At the AM05 level, rhombohedral LuZnPO (R-3m) shows a me* of 0.33 m₀. According to r²SCAN+rVV10, Al6N5P (P31m) has a me* of 0.30 m₀. According to DFT (r2SCAN), orthorhombic MgGa2PbN4 (magnesium gallium lead nitride) (Pmm2) has a me* of 0.09 m₀. At the DFT (r2SCAN) level, antiperovskite Mg3NBi shows a me* of 0.22 m₀. According to DFT (PBEsol), triclinic MgSc2SeSTe2 (P1) has a me* of 1.27 m₀. At the DFT (r2SCAN) level, orthorhombic Cs2Li4AsSb (Pmm2) shows a me* of 0.27 m₀. At the DFT (r2SCAN) level, monoclinic KRbBi2S4 (potassium rubidium bismuth sulfide) (C2) shows a me* of 0.49 m₀. At the LAK level, cubic AgTlInAlF6 (F-43m) shows a me* of 0.55 m₀. According to HSEsol, CsRb3Se2 (P-4m2) has a me* of 0.33 m₀. At the DFT (r2SCAN) level, trigonal BeCd3SeTe3 (P3m1) shows a me* of 0.13 m₀. At the LDA (VWN) level, tetragonal silver cadmium iodide (P-42m) shows a me* of 0.21 m₀. At the TASK level, cubic Cs2NaRhCl6 (cesium sodium rhodium chloride) (Fm-3m) shows a me* of 1.16 m₀. At the BEEF-vdW level, rhombohedral CaSnSe2 (calcium tin selenide) (R-3m) shows a me* of 0.22 m₀. According to DFT (PBEsol), orthorhombic Fr2Mn2Br5Cl (Amm2) (remark: not the ground state) has a me* of 1.43 m₀. According to DFT (r2SCAN), monoclinic CsKH4N2 (Pm) has a me* of 0.45 m₀. At the DFT (PBEsol) level, triclinic Mg3ZnSi4As8 (P1) shows a me* of 0.15 m₀. At the DFT-LDA level, monoclinic Mg2ZrO4 (magnesium zirconium oxide) (C2/m) shows a me* of 0.64 m₀. At the DFT (PBEsol) level, trigonal Be3HgS3Se (P3m1) shows a me* of 0.29 m₀. At the DFT-LDA level, Mg6GeO8 (Fm-3m) shows a me* of 0.36 m₀. According to LDA (VWN), trigonal KLi2LaP2 (potassium lithium lanthanum phosphide) (P-3m1) has a me* of 0.93 m₀. At the mBEEF level, tetragonal AuAlS2 (gold aluminum sulfide) (I-42d) shows a me* of 0.21 m₀. At the DFT (PBEsol) level, trigonal lithium aluminum telluride (P-3m1) shows a me* of 0.26 m₀. According to DFT (r2SCAN), tetragonal AgCuZnSiSe4 (I-4) has a me* of 0.12 m₀. According to DFT-LDA, orthorhombic Ca4TeSeF4 (Cmmm) (remark: doubtful) has a me* of 1.50 m₀.